Computed values

Q: What does r2SCAN give for Si at the Σ7 (111) twist grain boundary in fcc Cu (one solute atom per 1.16 nm²) (remark: not checked against measurements)?
A: The E_seg^FS (substitutional site in bulk Cu → most stable site on either fracture surface, negative = bound) is -0.47 eV.

Q: What does r2SCAN give for Ru at the coincidence interface of Cu(111) with Ta-terminated rock-salt TaN(111) (one solute atom per 0.72 nm², matched at 13:9 surface cells, rotated by 13.9°, TaN strained by -2.3% and -2.3%) (remark: not checked against measurements; an idealized interface, with no sites tried inside the TaN; the partner has distorted; the conductor would break within itself first)?
A: The ΔE_seg^s, bulk Cu substitutional site → Cu fracture surface (negative if segregation is favored) is 0.11 eV.

Task: estimate the r2SCAN+rVV10 result for Zr at the coherent interface of Cu(111) with two sheets of h-BN (one solute atom per 0.66 nm², matched at 1:1 surface cells, rotated by 0°, BN strained by 0.7% and 0.7%) (remark: not checked against measurements; an idealized interface, with no sites tried inside the BN).
Answer: ΔE_seg^s, bulk Cu substitutional site → Cu fracture surface (negative if segregation is favored) -0.42 eV

Q: What does r2SCAN give for interfacial Be in the Cu(111)/bcc-Ta(110) coincidence-lattice supercell (one solute atom per 0.78 nm², matched at 14:10 surface cells, rotated by 10.2°, Ta strained by 3.1% and -2.7%) (remark: not checked against measurements; an idealized interface, with no sites tried inside the Ta; the conductor would break within itself first)?
A: The ΔE_seg^s, bulk Cu substitutional site → Cu fracture surface (negative if segregation is favored) is 0.02 eV.

Q: What does r2SCAN give for Mg-segregated Cu(001)/TiN(001) coincidence interface (one solute atom per 0.83 nm², matched at 13:9 surface cells, rotated by 33.7°, TiN strained by 1.5% and 1.5%) (remark: not checked against measurements; an idealized interface, with no sites tried inside the TiN)?
A: The ΔE_seg^s, bulk Cu substitutional site → TiN fracture surface (negative if segregation is favored) is 1.08 eV.

Task: estimate the r2SCAN result for Hf at the metal/ceramic-type coincidence boundary joining Cu(111) to the Si-terminated (111) face of 3C-SiC (one solute atom per 0.72 nm², matched at 13:9 surface cells, rotated by 13.9°, SiC strained by -1.4% and -1.4%) (remark: not checked against measurements; an idealized interface, with no sites tried inside the SiC; the conductor would break within itself first).
Answer: ΔE_seg^s, bulk Cu substitutional site → Cu fracture surface (negative if segregation is favored) -0.25 eV